Computed values

We ran DFT-r2SCAN on CoPtCuGa (space group F4̄3m) and found that its lightness (L*) is 81, its CIELAB a* is 3, its yellowness (b*) is 3 and its metric chroma C*_ab is 4. We ran DFT-r2SCAN on TaWB₃ (space group Cmcm) and found that its lightness (L*) is 86, its CIELAB a* is -2, its yellowness (b*) is 8 and its metric chroma C*_ab is 8. When K4MgCdSn2 (space group P-6m2) is calculated with DFT-r2SCAN, the lightness (L*) is 75, the CIELAB a* is 1, the yellowness (b*) is -2 and the metric chroma C*_ab is 2. When Sc₂InS₄ (space group Fd3̄m) is calculated with DFT-r2SCAN, the lightness (L*) is 45, the CIELAB a* is 1, the yellowness (b*) is -15 and the metric chroma C*_ab is 15. When Mg₂ZrIn₄ (space group I4/mmm) is calculated with DFT-r2SCAN, the lightness (L*) is 83, the CIELAB a* is 1, the yellowness (b*) is 0.00 and the metric chroma C*_ab is 1. When ZrAl₇ (space group Fm3̄m) is calculated with DFT-r2SCAN, the lightness (L*) is 87, the CIELAB a* is 4, the yellowness (b*) is 5 and the metric chroma C*_ab is 7. When LaGaBi2 (space group P4/mmm) is calculated with r2SCAN+rVV10, the lightness (L*) is 85, the CIELAB a* is 1, the yellowness (b*) is 4 and the metric chroma C*_ab is 4. When Ni₂GaSi₃ (space group C222₁) is calculated with DFT-r2SCAN, the lightness (L*) is 75, the CIELAB a* is 1, the yellowness (b*) is -2 and the metric chroma C*_ab is 2. We ran DFT-r2SCAN on Fe₄NiGe₂ (space group R3̄m) and found that its lightness (L*) is 78, its CIELAB a* is -2, its yellowness (b*) is 3 and its metric chroma C*_ab is 4. When TaNbPd₂B₂ (space group Amm2) is calculated with DFT-r2SCAN, the lightness (L*) is 79, the CIELAB a* is -2, the yellowness (b*) is 2 and the metric chroma C*_ab is 2. We ran r2SCAN+rVV10 on Ba2LaYS4 (space group P2/m) and found that its lightness (L*) is 31, its CIELAB a* is 17, its yellowness (b*) is 1 and its metric chroma C*_ab is 17. We ran DFT-r2SCAN on MnRh₄Al₃ (space group I4/mmm) and found that its lightness (L*) is 75, its CIELAB a* is 0.00, its yellowness (b*) is 4 and its metric chroma C*_ab is 4. We ran DFT-r2SCAN on CoPd₃ (space group I4/mmm) and found that its lightness (L*) is 86, its CIELAB a* is 0.00, its yellowness (b*) is 2 and its metric chroma C*_ab is 2. We ran DFT-r2SCAN on CaMg₂Pt₂ (space group P4/mbm) and found that its lightness (L*) is 80, its CIELAB a* is 0.00, its yellowness (b*) is 10 and its metric chroma C*_ab is 10. We ran DFT-r2SCAN on Sr₂AgZn₆Al (space group C2/m) and found that its lightness (L*) is 85, its CIELAB a* is 0.00, its yellowness (b*) is 2 and its metric chroma C*_ab is 2. When Ag3Al5 (space group C2/m) is calculated with DFT-r2SCAN, the lightness (L*) is 90, the CIELAB a* is 1, the yellowness (b*) is 0.00 and the metric chroma C*_ab is 1.